Calculated properties

## Fm-3m Ir(110) on P42/mnm SnO2(100)
r²SCAN+rVV10 results
remark: this method failed a lab check: work of separation
work of separation: 2.36 J/m²

## Fd-3m MgAl2O4(110) deposited on R-3m RbNdO2(10-14)
r²SCAN+rVV10 results
work of separation: 1.28 J/m²
shortest distance across: 1.81 Å
interface dipole: 2.35 eV

## P6_3/mmc Ti(0001) deposited on F-43m ZnS(111)B, fit 3
r²SCAN+rVV10 results
remark: this method failed a lab check: work of separation
work of separation: 3.24 J/m²

## Fd-3m Ge(100) deposited on Pna2_1 MgSiN2(100)
r²SCAN+rVV10 results
work of separation: 1.69 J/m²
shortest distance across: 1.90 Å
interface dipole: 0.654 eV

## P6_3/mmc Sr(0001) deposited on Fm-3m KCl(100)
r²SCAN+rVV10 results
remark: this method failed a lab check: work of separation
work of separation: 0.179 J/m²

## Pmmn Ag3Sn(001) deposited on I4_1/amd ZrSiO4(110)
r²SCAN+rVV10 results
remark: this method failed a lab check: work of separation
work of separation: 0.504 J/m²

## Cmcm ScSi(001) deposited on P4/mmm MnPt(110), fit 2
r²SCAN+rVV10 results
work of separation: 3.02 J/m²
shortest distance across: 2.36 Å
contact potential: -0.911 eV

## Fm-3m LaS(100) on P-62m Pd2Si(11-21)
r²SCAN+rVV10 results
work of separation: 1.84 J/m²
shortest distance across: 2.57 Å
contact potential: -3.11 eV

## P6_3/mmc Nb2AlC(10-10) deposited on P-1 Fe3Al2Si3(001)
r²SCAN+rVV10 results
remark: this method failed a lab check: work of separation
work of separation: 3.45 J/m²

## Fm-3m SrF2(111) deposited on Pnma SrGd2O4(001)
r²SCAN+rVV10 results
work of separation: 0.855 J/m²
shortest distance across: 2.40 Å
interface dipole: -0.0129 eV

## Pm-3m YB6(110) deposited on P4_2/mnm GeO2(110)
r²SCAN+rVV10 results
remark: this method failed a lab check: work of separation
work of separation: 1.87 J/m²

## Fm-3m KCl(100) on Fm-3m LiF(100)
r²SCAN+rVV10 results
work of separation: 0.236 J/m²
shortest distance across: 2.57 Å
interface dipole: -0.247 eV

## I4_1/amd YPO4(110) deposited on P4_2/mmc PtS(110)
r²SCAN+rVV10 results
work of separation: 0.526 J/m²
shortest distance across: 2.17 Å
interface dipole: -0.683 eV

## Pm-3m FeCo(110) deposited on Fm-3m Li2S(110)
r²SCAN+rVV10 results
remark: this method failed a lab check: work of separation
work of separation: 1.46 J/m²

## Pnma Co2Si(100) deposited on F-43m BN(110), fit 2
r²SCAN+rVV10 results
remark: this method failed a lab check: work of separation
work of separation: 2.28 J/m²

## P4/nmm LaOBr(001) deposited on P6_3/mmc WSe2(0001)
r²SCAN+rVV10 results
work of separation: 0.245 J/m²
shortest distance across: 3.70 Å
interface dipole: -0.100 eV